Relaxed structures from a DFT study of Ni at the Σ5 (001) twist grain boundary in fcc Cu

They can include metastable forms and reference structures, such as a clean host or a free molecule. Learned potentials proposed many of the starting structures, and made any amorphous part.

A periodic cell (Cu149Ni), relaxed in r2SCAN with the first 20 atoms held:
150
Lattice="5.6536 5.6536 0 -5.6536 5.6536 0 -2.8221 -0.5261 27.4167" pbc="T T T"
Cu 0.778 2.521 0.184
Cu -0.217 4.824 0.183
Cu -3.695 6.005 0.18
Cu 1.959 6.004 0.18
Cu -1.391 6.999 0.187
Cu 4.263 6.999 0.187
Cu 0.778 8.175 0.184
Cu -0.217 10.479 0.183
Cu -1.39 2.632 25.441
Cu -3.695 3.625 25.447
Cu -5.87 4.803 25.442
Cu -0.216 4.804 25.442
Cu -4.876 7.107 25.445
Cu 0.778 7.106 25.445
Cu -1.39 8.286 25.441
Cu -3.695 9.279 25.447
Cu -2.543 0.307 25.665
Cu -2.543 5.96 25.665
Cu -5.37 3.142 27.379
Cu 0.284 3.142 27.379
Cu -0.874 3.118 1.924
Cu -4.217 4.23 1.922
Cu 1.437 4.229 1.921
Cu -1.989 5.346 1.923
Cu 3.664 5.346 1.922
Cu -3.101 7.655 1.924
Cu 2.552 7.655 1.924
Cu -0.874 8.772 1.924
Cu 0.284 0.847 1.986
Cu 0.283 6.5 1.985
Cu -1.422 1.413 3.729
Cu 0.847 2.552 3.729
Cu -2.546 3.675 3.739
Cu 3.108 3.674 3.739
Cu -0.285 4.797 3.728
Cu -3.668 5.935 3.73
Cu 1.985 5.935 3.729
Cu -1.421 7.067 3.729
Cu 0.847 8.206 3.729
Cu -0.285 10.451 3.728
Cu 0.28 0.847 5.514
Cu -0.849 3.11 5.524
Cu -4.242 4.243 5.525
Cu 1.411 4.243 5.525
Cu -1.978 5.37 5.525
Cu 3.675 5.37 5.525
Cu 0.28 6.501 5.514
Cu -3.112 7.633 5.523
Cu 2.541 7.633 5.522
Cu -0.849 8.763 5.524
Cu -1.415 1.412 7.312
Cu 0.845 2.546 7.311
Cu -2.545 3.675 7.314
Cu -0.283 4.808 7.322
Cu -3.679 5.938 7.311
Cu 1.975 5.939 7.313
Cu -1.414 7.066 7.311
Cu 0.845 8.199 7.312
Cu -2.545 9.329 7.314
Cu -0.284 10.461 7.322
Cu -0.851 3.103 9.108
Cu -4.235 4.241 9.107
Cu 1.418 4.241 9.107
Cu -1.989 5.373 9.106
Cu 3.665 5.374 9.108
Cu -5.373 6.511 9.108
Cu 0.281 6.511 9.109
Cu -3.112 7.633 9.096
Cu 2.542 7.634 9.099
Cu -0.85 8.757 9.108
Cu -1.441 1.425 10.916
Cu 0.871 2.536 10.913
Cu -2.556 3.653 10.914
Cu -5.94 4.808 10.851
Cu -0.287 4.808 10.851
Cu -3.668 5.962 10.913
Cu 1.986 5.963 10.915
Cu -1.442 7.08 10.913
Cu 0.87 8.19 10.915
Cu -2.556 9.307 10.91
Cu -4.265 4.31 12.649
Cu 1.388 4.311 12.649
Cu -0.78 3.134 12.653
Cu -1.963 5.307 12.654
Cu 3.693 5.301 12.654
Cu -5.441 6.483 12.653
Cu 0.21 6.483 12.654
Cu -0.783 8.788 12.652
Cu -3.112 1.987 12.878
Cu -3.114 7.639 12.873
Cu -5.925 4.824 14.6
Cu -0.287 4.823 14.587
Cu -1.443 2.497 14.813
Cu -3.616 3.687 14.82
Cu 2.038 3.667 14.809
Cu -2.621 5.973 14.814
Cu 3.041 5.973 14.809
Cu -4.791 7.138 14.817
Cu 0.867 7.16 14.806
Cu -1.441 8.149 14.812
Cu -0.832 0.834 16.539
Cu 0.265 3.155 16.539
Cu -1.966 4.275 16.543
Ni -4.264 5.384 16.542
Cu 1.385 5.381 16.538
Cu -0.838 6.5 16.54
Cu 0.275 8.821 16.539
Cu -1.961 9.918 16.54
Cu -3.11 1.996 16.601
Cu -3.119 7.64 16.6
Cu -1.408 2.563 18.334
Cu -3.68 3.709 18.327
Cu 1.974 3.698 18.334
Cu -5.93 4.826 18.338
Cu -0.286 4.825 18.346
Cu -2.556 5.946 18.328
Cu 3.108 5.947 18.333
Cu -4.816 7.079 18.329
Cu 0.838 7.089 18.335
Cu -1.408 8.217 18.334
Cu -0.85 0.867 20.122
Cu -3.114 2 20.109
Cu -5.371 3.13 20.13
Cu 0.282 3.127 20.129
Cu -1.981 4.259 20.12
Cu -4.243 5.39 20.123
Cu 1.412 5.39 20.12
Cu -0.854 6.522 20.119
Cu -3.114 7.651 20.112
Cu -1.977 9.912 20.118
Cu -2.546 0.303 21.898
Cu -1.423 2.563 21.908
Cu -3.668 3.694 21.909
Cu -5.938 4.832 21.911
Cu -0.284 4.833 21.91
Cu -2.546 5.956 21.899
Cu -4.806 7.079 21.909
Cu 0.847 7.079 21.908
Cu -1.423 8.216 21.908
Cu -3.667 9.348 21.908
Cu -5.37 3.128 23.647
Cu 0.283 3.129 23.646
Cu -3.101 1.974 23.708
Cu -1.989 4.284 23.708
Cu -4.215 5.4 23.711
Cu 1.438 5.4 23.71
Cu -6.527 6.512 23.708
Cu -0.873 6.512 23.707
Cu -3.101 7.628 23.709
Cu -1.99 9.938 23.708

A periodic cell (Cu149Ni), relaxed in r2SCAN with the first 20 atoms held:
150
Lattice="5.6536 5.6536 0 -5.6536 5.6536 0 -2.8221 -0.5261 27.4167" pbc="T T T"
Cu 0.778 2.521 0.184
Cu -0.217 4.824 0.183
Cu -3.695 6.005 0.18
Cu 1.959 6.004 0.18
Cu -1.391 6.999 0.187
Cu 4.263 6.999 0.187
Cu 0.778 8.175 0.184
Cu -0.217 10.479 0.183
Cu -1.39 2.632 25.441
Cu -3.695 3.625 25.447
Cu -5.87 4.803 25.442
Cu -0.216 4.804 25.442
Cu -4.876 7.107 25.445
Cu 0.778 7.106 25.445
Cu -1.39 8.286 25.441
Cu -3.695 9.279 25.447
Cu -2.543 0.307 25.665
Cu -2.543 5.96 25.665
Cu -5.37 3.142 27.379
Cu 0.284 3.142 27.379
Cu -0.874 3.118 1.924
Cu -4.217 4.229 1.921
Cu 1.436 4.229 1.922
Cu -1.99 5.346 1.922
Cu 3.664 5.346 1.922
Cu -3.102 7.655 1.925
Cu 2.552 7.655 1.924
Cu -0.874 8.772 1.924
Cu 0.283 0.847 1.985
Cu 0.283 6.5 1.986
Cu -1.422 1.413 3.729
Cu 0.846 2.552 3.729
Cu -2.546 3.675 3.738
Cu 3.107 3.675 3.739
Cu -0.286 4.797 3.728
Cu -3.669 5.934 3.729
Cu 1.984 5.934 3.729
Cu -1.423 7.067 3.729
Cu 0.846 8.206 3.729
Cu -0.286 10.451 3.728
Cu 0.279 0.847 5.515
Cu -0.85 3.109 5.524
Cu -4.244 4.243 5.525
Cu 1.41 4.243 5.525
Cu -1.98 5.369 5.525
Cu 3.674 5.37 5.525
Cu 0.278 6.501 5.514
Cu -3.114 7.633 5.522
Cu 2.54 7.633 5.522
Cu -0.85 8.763 5.525
Cu -1.417 1.412 7.312
Cu 0.843 2.545 7.312
Cu -2.547 3.675 7.314
Cu -0.285 4.807 7.321
Cu -3.681 5.939 7.312
Cu 1.972 5.939 7.311
Cu -1.417 7.065 7.312
Cu 0.843 8.199 7.312
Cu -2.547 9.329 7.314
Cu -0.285 10.461 7.322
Cu -0.852 3.103 9.108
Cu -4.238 4.242 9.107
Cu 1.415 4.242 9.108
Cu -1.991 5.373 9.108
Cu 3.662 5.373 9.107
Cu -5.375 6.511 9.108
Cu 0.278 6.511 9.109
Cu -3.114 7.634 9.098
Cu 2.539 7.633 9.098
Cu -0.853 8.756 9.107
Cu -5.943 4.808 10.848
Cu -1.444 1.428 10.916
Cu 0.869 2.537 10.914
Cu -2.558 3.652 10.913
Cu -0.29 4.808 10.85
Cu -3.668 5.962 10.915
Cu 1.982 5.964 10.915
Cu -1.444 7.079 10.916
Cu 0.867 8.187 10.913
Cu -2.562 9.307 10.913
Cu -4.269 4.311 12.645
Cu -5.445 6.482 12.648
Cu -0.784 8.788 12.647
Cu -0.775 3.14 12.658
Cu 1.378 4.321 12.655
Cu -1.959 5.294 12.66
Cu 3.688 5.303 12.651
Cu 0.199 6.477 12.659
Cu -3.114 1.986 12.873
Cu -3.114 7.639 12.873
Cu -5.939 4.821 14.583
Ni -0.287 4.82 14.594
Cu -1.433 2.513 14.81
Cu -3.613 3.669 14.804
Cu 2.03 3.68 14.805
Cu -2.597 5.971 14.807
Cu 3.047 5.983 14.806
Cu 0.86 7.138 14.804
Cu -4.783 7.151 14.801
Cu -1.444 8.154 14.807
Cu -0.839 0.845 16.535
Cu 0.27 3.16 16.528
Cu -1.949 4.271 16.53
Cu -4.266 5.38 16.533
Cu 1.379 5.378 16.527
Cu -0.837 6.489 16.528
Cu 0.271 8.805 16.534
Cu -1.958 9.923 16.535
Cu -3.113 1.998 16.596
Cu -3.113 7.652 16.595
Cu -1.406 2.565 18.332
Cu -3.676 3.702 18.331
Cu 1.976 3.702 18.332
Cu -5.937 4.825 18.343
Cu -0.283 4.824 18.345
Cu -2.545 5.948 18.331
Cu 3.106 5.947 18.33
Cu -4.817 7.089 18.332
Cu 0.837 7.086 18.333
Cu -1.406 8.216 18.331
Cu -0.851 0.869 20.121
Cu -3.112 1.998 20.111
Cu -5.37 3.129 20.13
Cu 0.283 3.129 20.131
Cu -1.978 4.258 20.12
Cu -4.241 5.391 20.12
Cu 1.413 5.391 20.121
Cu -0.851 6.522 20.121
Cu -3.112 7.652 20.11
Cu -1.978 9.912 20.12
Cu -2.546 0.303 21.898
Cu -1.422 2.563 21.909
Cu -3.667 3.694 21.908
Cu -5.937 4.833 21.91
Cu -0.283 4.833 21.911
Cu -2.546 5.957 21.899
Cu -4.805 7.08 21.908
Cu 0.849 7.08 21.909
Cu -1.422 8.216 21.908
Cu -3.667 9.348 21.908
Cu -5.369 3.129 23.646
Cu 0.284 3.129 23.647
Cu -3.101 1.974 23.709
Cu -1.99 4.285 23.709
Cu -4.215 5.4 23.71
Cu 1.439 5.4 23.71
Cu -6.527 6.512 23.708
Cu -0.873 6.512 23.708
Cu -3.101 7.628 23.709
Cu -1.989 9.938 23.708

A periodic cell (Cu149Ni), relaxed in r2SCAN with the first 20 atoms held:
150
Lattice="5.6536 5.6536 0 -5.6536 5.6536 0 -2.8221 -0.5261 27.4167" pbc="T T T"
Cu 0.778 2.521 0.184
Cu -0.217 4.824 0.183
Cu -3.695 6.005 0.18
Cu 1.959 6.004 0.18
Cu -1.391 6.999 0.187
Cu 4.263 6.999 0.187
Cu 0.778 8.175 0.184
Cu -0.217 10.479 0.183
Cu -1.39 2.632 25.441
Cu -3.695 3.625 25.447
Cu -5.87 4.803 25.442
Cu -0.216 4.804 25.442
Cu -4.876 7.107 25.445
Cu 0.778 7.106 25.445
Cu -1.39 8.286 25.441
Cu -3.695 9.279 25.447
Cu -2.543 0.307 25.665
Cu -2.543 5.96 25.665
Cu -5.37 3.142 27.379
Cu 0.284 3.142 27.379
Cu -0.874 3.116 1.924
Cu -4.217 4.227 1.921
Cu 1.437 4.227 1.922
Cu -1.99 5.344 1.922
Cu 3.664 5.343 1.922
Cu -3.102 7.653 1.924
Cu 2.552 7.653 1.925
Cu -0.874 8.77 1.924
Cu 0.283 0.844 1.986
Cu 0.283 6.498 1.985
Cu -1.422 1.409 3.728
Cu 0.847 2.548 3.729
Cu -2.546 3.671 3.739
Cu 3.108 3.67 3.738
Cu -0.285 4.793 3.728
Cu -3.669 5.93 3.73
Cu 1.985 5.93 3.729
Cu -1.422 7.062 3.729
Cu 0.847 8.202 3.729
Cu -0.285 10.446 3.728
Cu 0.279 0.841 5.514
Cu -0.85 3.103 5.524
Cu -4.243 4.236 5.525
Cu 1.411 4.236 5.524
Cu -1.979 5.364 5.526
Cu 3.675 5.363 5.524
Cu 0.279 6.495 5.514
Cu -3.113 7.626 5.522
Cu 2.541 7.626 5.523
Cu -0.85 8.756 5.525
Cu -1.416 1.403 7.311
Cu 0.844 2.537 7.312
Cu -2.546 3.667 7.315
Cu -0.284 4.799 7.321
Cu -3.681 5.931 7.312
Cu 1.974 5.93 7.31
Cu -1.415 7.057 7.313
Cu 0.845 8.19 7.312
Cu -2.546 9.32 7.313
Cu -0.285 10.453 7.322
Cu -0.851 3.093 9.106
Cu -4.238 4.233 9.107
Cu 1.418 4.231 9.106
Cu -1.99 5.364 9.108
Cu 3.663 5.361 9.106
Cu -5.375 6.503 9.113
Cu 0.282 6.499 9.108
Cu -3.114 7.624 9.098
Cu 2.541 7.621 9.099
Cu -0.851 8.746 9.108
Cu -0.285 4.795 10.848
Cu -1.446 1.412 10.916
Cu 0.87 2.532 10.92
Cu -2.556 3.644 10.91
Cu -5.946 4.795 10.852
Cu 1.986 5.939 10.919
Cu -3.671 5.955 10.913
Cu -1.439 7.066 10.915
Cu 0.874 8.175 10.908
Cu -2.562 9.292 10.915
Cu -0.774 3.128 12.646
Cu -4.268 4.301 12.64
Ni 1.381 4.284 12.619
Cu -5.454 6.468 12.65
Cu 0.23 6.451 12.64
Cu -0.772 8.764 12.648
Cu -1.965 5.298 12.65
Cu 3.671 5.272 12.658
Cu -3.107 1.981 12.866
Cu -3.117 7.645 12.863
Cu -5.939 4.826 14.581
Cu -0.264 4.819 14.564
Cu -1.439 2.51 14.806
Cu -3.608 3.685 14.802
Cu 2.051 3.695 14.773
Cu -2.608 5.986 14.803
Cu 3.039 5.993 14.799
Cu -4.787 7.171 14.792
Cu 0.856 7.17 14.788
Cu -1.446 8.164 14.811
Cu -0.839 0.853 16.531
Cu 0.277 3.165 16.529
Cu -1.952 4.279 16.534
Cu -4.267 5.393 16.53
Cu 1.386 5.39 16.526
Cu -0.839 6.503 16.531
Cu 0.27 8.816 16.533
Cu -1.961 9.934 16.535
Cu -3.116 2.007 16.593
Cu -3.116 7.666 16.594
Cu -1.406 2.573 18.33
Cu -3.677 3.71 18.331
Cu 1.975 3.711 18.334
Cu -5.937 4.833 18.342
Cu -0.282 4.832 18.342
Cu -2.546 5.957 18.331
Cu 3.107 5.957 18.33
Cu -4.816 7.096 18.332
Cu 0.837 7.094 18.331
Cu -1.408 8.226 18.332
Cu -0.851 0.875 20.12
Cu -3.112 2.005 20.109
Cu -5.371 3.135 20.129
Cu 0.283 3.135 20.131
Cu -1.978 4.264 20.119
Cu -4.242 5.397 20.12
Cu 1.412 5.397 20.121
Cu -0.851 6.528 20.121
Cu -3.113 7.658 20.111
Cu -1.979 9.918 20.12
Cu -2.546 0.307 21.899
Cu -1.423 2.567 21.909
Cu -3.667 3.698 21.907
Cu -5.937 4.836 21.909
Cu -0.284 4.837 21.91
Cu -2.546 5.96 21.899
Cu -4.806 7.083 21.909
Cu 0.849 7.084 21.908
Cu -1.423 8.22 21.909
Cu -3.667 9.352 21.909
Cu -5.37 3.131 23.646
Cu 0.284 3.131 23.647
Cu -3.101 1.977 23.709
Cu -1.99 4.286 23.708
Cu -4.215 5.402 23.71
Cu 1.438 5.402 23.71
Cu -6.526 6.514 23.708
Cu -0.873 6.514 23.707
Cu -3.101 7.63 23.709
Cu -1.99 9.94 23.709

A periodic cell (Cu149Ni), relaxed in r2SCAN with the first 20 atoms held:
150
Lattice="5.6536 5.6536 0 -5.6536 5.6536 0 -2.8221 -0.5261 27.4167" pbc="T T T"
Cu 0.778 2.521 0.184
Cu -0.217 4.824 0.183
Cu -3.695 6.005 0.18
Cu 1.959 6.004 0.18
Cu -1.391 6.999 0.187
Cu 4.263 6.999 0.187
Cu 0.778 8.175 0.184
Cu -0.217 10.479 0.183
Cu -1.39 2.632 25.441
Cu -3.695 3.625 25.447
Cu -5.87 4.803 25.442
Cu -0.216 4.804 25.442
Cu -4.876 7.107 25.445
Cu 0.778 7.106 25.445
Cu -1.39 8.286 25.441
Cu -3.695 9.279 25.447
Cu -2.543 0.307 25.665
Cu -2.543 5.96 25.665
Cu -5.37 3.142 27.379
Cu 0.284 3.142 27.379
Cu -0.876 3.118 1.924
Cu -4.22 4.229 1.922
Cu 1.434 4.229 1.922
Cu -1.992 5.345 1.922
Cu 3.662 5.345 1.922
Cu -3.104 7.655 1.925
Cu 2.55 7.655 1.924
Cu -0.877 8.772 1.923
Cu 0.281 0.847 1.986
Cu 0.281 6.5 1.986
Cu -1.427 1.413 3.729
Cu 0.842 2.552 3.729
Cu -2.55 3.674 3.739
Cu 3.103 3.675 3.738
Cu -0.29 4.797 3.728
Cu -3.673 5.934 3.729
Cu 1.98 5.935 3.729
Cu -1.426 7.067 3.729
Cu 0.842 8.206 3.729
Cu -0.29 10.45 3.729
Cu 0.272 0.847 5.514
Cu -0.857 3.109 5.524
Cu -4.249 4.243 5.525
Cu 1.404 4.243 5.524
Cu -1.985 5.37 5.525
Cu 3.667 5.369 5.526
Cu 0.273 6.501 5.515
Cu -3.12 7.632 5.522
Cu 2.534 7.632 5.522
Cu -0.856 8.763 5.525
Cu -1.425 1.411 7.311
Cu 0.835 2.545 7.311
Cu -2.554 3.675 7.314
Cu -0.293 4.807 7.321
Cu -3.689 5.939 7.312
Cu 1.965 5.938 7.313
Cu -1.424 7.065 7.313
Cu 0.836 8.2 7.312
Cu -2.555 9.328 7.314
Cu -0.293 10.461 7.323
Cu -0.863 3.101 9.107
Cu -4.245 4.242 9.112
Cu 1.404 4.239 9.107
Cu -2 5.373 9.106
Cu 3.652 5.373 9.108
Cu -5.387 6.511 9.108
Cu 0.27 6.511 9.109
Cu -3.126 7.633 9.1
Cu 2.531 7.634 9.098
Cu -0.861 8.757 9.108
Cu -0.302 4.804 10.848
Cu -1.458 1.429 10.918
Cu 0.846 2.534 10.918
Cu -2.562 3.652 10.919
Cu -5.956 4.812 10.852
Cu -3.683 5.966 10.915
Cu 1.971 5.959 10.914
Cu -1.452 7.078 10.912
Cu 0.861 8.192 10.912
Cu -2.573 9.302 10.908
Ni -0.809 3.139 12.623
Cu -4.283 4.321 12.646
Cu 1.353 4.29 12.637
Cu -1.971 5.295 12.649
Cu 0.204 6.483 12.648
Cu -0.793 8.787 12.643
Cu 3.665 5.293 12.651
Cu -5.475 6.501 12.655
Cu -3.108 1.991 12.863
Cu -3.118 7.633 12.866
Cu -5.934 4.821 14.581
Cu -0.286 4.8 14.563
Cu -1.42 2.492 14.778
Cu -3.594 3.674 14.794
Cu 2.062 3.685 14.791
Cu -2.599 5.978 14.803
Cu 3.056 5.986 14.808
Cu -4.772 7.159 14.795
Cu 0.875 7.151 14.799
Cu -1.428 8.149 14.806
Cu -0.828 0.849 16.534
Cu 0.281 3.155 16.527
Cu -1.945 4.265 16.531
Cu -4.258 5.381 16.529
Cu 1.394 5.381 16.53
Cu -0.829 6.493 16.533
Cu 0.283 8.807 16.532
Cu -1.946 9.926 16.535
Cu -3.099 2.001 16.594
Cu -3.104 7.655 16.593
Cu -1.397 2.566 18.333
Cu -3.669 3.702 18.332
Cu 1.983 3.702 18.331
Cu -5.929 4.826 18.341
Cu -0.275 4.824 18.342
Cu -2.538 5.948 18.328
Cu 3.116 5.95 18.331
Cu -4.807 7.088 18.332
Cu 0.846 7.088 18.333
Cu -1.398 8.218 18.331
Cu -0.844 0.87 20.121
Cu -3.105 1.999 20.111
Cu -5.364 3.13 20.13
Cu 0.29 3.13 20.131
Cu -1.973 4.259 20.12
Cu -4.235 5.391 20.119
Cu 1.418 5.391 20.12
Cu -0.845 6.522 20.12
Cu -3.105 7.652 20.109
Cu -1.972 9.913 20.119
Cu -2.542 0.303 21.899
Cu -1.418 2.563 21.909
Cu -3.663 3.695 21.909
Cu -5.933 4.833 21.91
Cu -0.279 4.833 21.91
Cu -2.542 5.957 21.899
Cu -4.8 7.08 21.908
Cu 0.853 7.08 21.908
Cu -1.418 8.216 21.907
Cu -3.662 9.348 21.908
Cu -5.368 3.129 23.647
Cu 0.286 3.129 23.647
Cu -3.099 1.974 23.709
Cu -1.987 4.285 23.708
Cu -4.213 5.4 23.71
Cu 1.441 5.4 23.71
Cu -6.524 6.512 23.707
Cu -0.87 6.512 23.707
Cu -3.098 7.628 23.709
Cu -1.987 9.938 23.708

A periodic cell (Cu149Ni), relaxed in r2SCAN with the first 20 atoms held:
150
Lattice="5.6536 5.6536 0 -5.6536 5.6536 0 -2.8221 -0.5261 27.4167" pbc="T T T"
Cu 0.778 2.521 0.184
Cu -0.217 4.824 0.183
Cu -3.695 6.005 0.18
Cu 1.959 6.004 0.18
Cu -1.391 6.999 0.187
Cu 4.263 6.999 0.187
Cu 0.778 8.175 0.184
Cu -0.217 10.479 0.183
Cu -1.39 2.632 25.441
Cu -3.695 3.625 25.447
Cu -5.87 4.803 25.442
Cu -0.216 4.804 25.442
Cu -4.876 7.107 25.445
Cu 0.778 7.106 25.445
Cu -1.39 8.286 25.441
Cu -3.695 9.279 25.447
Cu -2.543 0.307 25.665
Cu -2.543 5.96 25.665
Cu -5.37 3.142 27.379
Cu 0.284 3.142 27.379
Cu -0.872 3.118 1.924
Cu -4.215 4.23 1.921
Cu 1.439 4.23 1.922
Cu -1.987 5.346 1.923
Cu 3.666 5.346 1.922
Cu -3.1 7.655 1.924
Cu 2.554 7.655 1.924
Cu -0.872 8.772 1.924
Cu 0.285 0.847 1.986
Cu 0.285 6.5 1.985
Cu -1.418 1.413 3.729
Cu 0.851 2.553 3.729
Cu -2.542 3.675 3.738
Cu 3.112 3.675 3.738
Cu -0.281 4.798 3.728
Cu -3.665 5.935 3.729
Cu 1.989 5.935 3.729
Cu -1.418 7.067 3.729
Cu 0.851 8.206 3.729
Cu -0.281 10.451 3.728
Cu 0.286 0.848 5.514
Cu -0.843 3.11 5.524
Cu -4.237 4.243 5.525
Cu 1.417 4.244 5.526
Cu -1.973 5.37 5.525
Cu 3.681 5.37 5.524
Cu 0.285 6.502 5.514
Cu -3.107 7.634 5.522
Cu 2.547 7.634 5.523
Cu -0.844 8.764 5.525
Cu -1.407 1.413 7.311
Cu 0.853 2.546 7.311
Cu -2.537 3.677 7.314
Cu -0.277 4.809 7.323
Cu -3.672 5.939 7.312
Cu 1.982 5.941 7.312
Cu -1.408 7.065 7.311
Cu 0.852 8.2 7.313
Cu -2.538 9.33 7.315
Cu -0.276 10.462 7.322
Cu -0.84 3.103 9.107
Cu -4.227 4.243 9.107
Cu 1.427 4.243 9.108
Cu -1.982 5.373 9.112
Cu 3.675 5.376 9.107
Cu -5.363 6.513 9.108
Cu 0.288 6.511 9.109
Cu -3.104 7.634 9.098
Cu 2.553 7.635 9.099
Cu -0.842 8.757 9.108
Cu -5.929 4.812 10.848
Cu -1.42 1.429 10.92
Cu 0.884 2.534 10.915
Cu -2.545 3.651 10.913
Cu -0.275 4.805 10.852
Cu -3.665 5.965 10.921
Cu 1.998 5.969 10.91
Cu -1.435 7.078 10.914
Cu 0.878 8.193 10.911
Cu -2.545 9.311 10.913
Cu -4.262 4.32 12.644
Cu 1.41 4.323 12.646
Cu 3.721 5.326 12.642
Ni -5.417 6.479 12.623
Cu 0.219 6.484 12.644
Cu -0.777 8.788 12.648
Cu -0.752 3.117 12.654
Cu -1.95 5.294 12.651
Cu -3.109 1.992 12.867
Cu -3.119 7.634 12.863
Cu -5.939 4.842 14.564
Cu -0.291 4.82 14.581
Cu -1.455 2.492 14.8
Cu -3.623 3.673 14.803
Cu 2.03 3.665 14.807
Cu -2.627 5.977 14.796
Cu 3.024 5.966 14.792
Cu -4.807 7.158 14.771
Cu 0.855 7.155 14.8
Cu -1.448 8.153 14.805
Cu -0.849 0.841 16.528
Cu 0.26 3.147 16.534
Cu -1.966 4.269 16.531
Cu -4.279 5.385 16.529
Cu 1.376 5.378 16.532
Cu -0.851 6.496 16.532
Cu 0.261 8.81 16.533
Cu -1.964 9.922 16.533
Cu -3.122 1.994 16.593
Cu -3.127 7.648 16.594
Cu -1.416 2.563 18.331
Cu -3.686 3.701 18.33
Cu 1.968 3.699 18.333
Cu -5.945 4.825 18.342
Cu -0.291 4.823 18.342
Cu -2.554 5.947 18.331
Cu 3.101 5.947 18.329
Cu -4.826 7.085 18.334
Cu 0.829 7.086 18.331
Cu -1.416 8.217 18.333
Cu -0.858 0.868 20.122
Cu -3.119 1.998 20.109
Cu -5.377 3.129 20.129
Cu 0.276 3.128 20.13
Cu -1.984 4.257 20.119
Cu -4.248 5.389 20.121
Cu 1.407 5.39 20.119
Cu -0.857 6.522 20.121
Cu -3.119 7.651 20.111
Cu -1.984 9.911 20.12
Cu -2.551 0.303 21.899
Cu -1.427 2.562 21.909
Cu -3.671 3.694 21.908
Cu -5.941 4.832 21.91
Cu -0.287 4.832 21.909
Cu -2.55 5.956 21.899
Cu -4.81 7.079 21.909
Cu 0.844 7.079 21.908
Cu -1.427 8.216 21.909
Cu -3.671 9.347 21.908
Cu -5.372 3.128 23.646
Cu 0.282 3.129 23.646
Cu -3.103 1.974 23.709
Cu -1.991 4.284 23.709
Cu -4.217 5.399 23.71
Cu 1.436 5.4 23.71
Cu -6.529 6.512 23.708
Cu -0.875 6.512 23.707
Cu -3.103 7.627 23.709
Cu -1.992 9.938 23.709
